Computed values

β-Si3N4 (0001) facet functionalized with NH2 at 6.0/nm² and NH at 6.0/nm², C atom (in C6H18N3Zr; bonded to 3 H and N; one of 6 alike) of the adsorbed product of the step N-H* + Zr(NMe2)4 → N-Zr(NMe2)3* + HNMe2, at a coverage of 0.67/nm² / PBEsol ΔSCF on r²SCAN+rVV10 geometries (remark: its lab check passed, but had no case like this; the product may have lower forms) / core-level C 1s binding energy (from the vacuum level of the adsorbate-free surface, calibrated to one measured line): 289.16 eV
alpha-Al2O3 (space group R-3c), interstitial Ni, charge +2, 2 unpaired electrons / PBEsol / on-site force constant of Ni (softest direction): 20.5 eV/Å² / on-site force constant of Ni (intermediate direction): 20.5 eV/Å² / on-site force constant of Ni (stiffest direction): 29.3 eV/Å²
a shorted capacitor of tetragonal (P4mm) PbTiO3 (001) between TiN(001) electrodes, 16 cation planes thick, ending in TiO2 below and PbO above, rock-salt TiN strained to fit the film, abrupt single-domain model, polarized toward the top interface / r²SCAN+rVV10 (remark: not checked against measurements; the electrode is strained by up to 8.1%) / out-of-plane strain in the film's middle (relative to the bulk at the same in-plane lattice): -0.5 %
low-cristobalite SiO2(101) carrying 4.9 single silanol (≡Si–OH) sites per nm², etch step (*O)3Si(CH3) + HF(g) + H2O(g) → (*O)2SiF(CH3) + *OH + H2O(g) (HF breaking the Si-O back bond, with H2O as the proton's relay), computational cell spanning 1.63 nm² in the surface plane / HSE06-D3(BJ)//r²SCAN+rVV10 (remark: not checked against measurements; a better way to the gas may need less) / desorption energy of the gaseous product: 0.37 eV
wurtzite AlN doped with 16.7% Sc on the cation sites, (0001) film, +1% biaxial strain, one Al40Sc8N48 SQS / r²SCAN+rVV10 (remark: not checked against measurements) / longitudinal sound speed along c at open circuit: 9.68 km/s
(110)-oriented germanium with hydrogen surface termination outside the reaction site, band of the bend of GeH bonded to three Ge (4 modes per cell) at the reacting site after the step SiH4(g) → SiH3* + H* (at two bonded surface atoms (bare Ge and bare Ge)), cell covering 1.4 square nanometres / PBEsol (remark: the product may have lower forms) / harmonic wavenumber (intensity-weighted mean): 542 cm-1
CH3CH2I/Mo(110) adsorption system / rev-vdW-DF2 / shortest bond from adsorbate I to surface Mo: 2.81 Å / C-H bond length within the adsorbate: 1.10 Å / C-C bond length within the adsorbate: 1.50 Å / C-I bond length within the adsorbate: 2.30 Å
Ru(C6H6)(chd) adsorbed on Ru(0001) precovered with 3.8 CO per nm², 1.59 nm² cell, chd: 1,3-cyclohexadiene / RPBE//rev-vdW-DF2 (remark: the same calculation in rev-vdW-DF2 missed its lab check on clean surfaces) / adsorption energy (negative if bound): 0.19 eV / change in adsorption energy from the clean surface (positive if weaker): -0.01 eV
clean W(110), bis(cyclopentadienyl)dimethylhafnium adsorbed on a full inhibitor layer of acetylacetone (enol) (bound by Hacac → C5H7O2* + ½ H2; 2.7 per nm²), less one molecule per cell,, cell footprint 1.48 nm² / transition-state theory on optB88-vdW//r²SCAN+rVV10 (remark: not checked against measurements; with estimated vibrations) / Arrhenius activation energy of molecular desorption (250 °C): 1.71 eV / log10 of the rate constant of molecular desorption in s⁻¹ (150 °C): 0.0 / log10 of the rate constant of molecular desorption in s⁻¹ (250 °C): 3.9 / log10 of the rate constant of molecular desorption in s⁻¹ (350 °C): 6.5
Fe (space group Im-3m), cleavage through a sheet of Ge on Fe sites in the (110) plane, 4.55 Ge per nm² or 1 per 4 primitive cells of the plane, neutral cell, cut between atomic planes 1.97 Å apart / r²SCAN on rescaled PBEsol geometries (remark: not checked against measurements) / change in the rigid work of separation per Ge atom (from the pure crystal's): -0.91 eV / peak traction (in rigid separation, estimated at PBEsol's peak opening): 30.8 GPa / relative change in the peak traction (from the pure crystal's, estimated at PBEsol's peak opening): -6.8 %
Ta2N (space group P-3m1, no. 164), H randomly substituted for N, N-site fraction 36%, overall site fraction 12.1/100 / LDA on PBEsol geometries (remark: a cell changed shape, which a film might not allow) / density of states at the Fermi level: 0.41 states/(eV atom)
La2Pd2Pb (space group P4/mbm, no. 127), structure optimized with r2SCAN / HSE06 / mean Fermi velocity: 5.96 ×10⁵ m/s
gas-phase dissociative ionization e⁻ + SnCl3(NHtBu) → SnCl3 + NHtBu⁺ (rearranged) + 2 e⁻ / B2GP-PLYP-D3(BJ)//ωB97X-D3(BJ) (remark: not checked against measurements) / thermochemical threshold energy at 0 K: 7.84 eV
α-AlF3(01-12) (CN = 5 site), reaction Al* + 3 F* + en(g) → Al vacancy + AlF3(en)(g) (en = ethylenediamine) at a top Al atom (originally bonded to 5 F), simulation cell with a 1.92 nm² cross-section parallel to the surface / HSE06-D3(BJ)//r²SCAN+rVV10 (remark: not checked against measurements) / overall reaction energy per atom removed: 3.14 eV
Si-I, Sb–Au complex (Sb_Si–Au_Si), M_tot = 2 μ_B at q = 0, M_tot = 1 μ_B at q = -1 / r2SCAN (remark: the spin is unsure; such energies were too low in their lab check) / vertical emission energy if radiative (electron capture at charge 0): 0.09 eV / vertical photoionization energy (electron release from charge -1): 0.33 eV / vertical emission energy if radiative (hole capture at charge -1): 0.44 eV / vertical photoionization energy (hole release from charge 0): 0.68 eV
CH3NH2* → CH3* + NH2* on the N-terminated ε-TaN(10-11) surface / harmonic transition-state theory on optB88-vdW//rev-vdW-DF2 (remark: the same calculation in rev-vdW-DF2 missed its lab check on barriers) / log10 of the forward rate constant in s⁻¹ (200 °C): -3.4 / log10 of the forward rate constant in s⁻¹ (300 °C): -0.6 / log10 of the forward rate constant in s⁻¹ (400 °C): 1.4 / log10 of the backward rate constant in s⁻¹ (300 °C, per site at unit coverages): -14.7 / log10 of the reaction probability per collision from the gas (300 °C): -0.9